{"compound": "Ti₅Ge₂Bi", "space_group": "I4/mcm", "method": "r2SCAN", "L* value": 74, "CIELAB a*": 1, "yellowness (b*)": 3, "colour coordinate C* (CIELAB)": 3}
{"compound": "Hf₃Ni₂AuZn₃", "space_group": "P-62m", "method": "r2SCAN", "total DOS at the Fermi energy calculated with SOC [per eV per atom]": 0.56}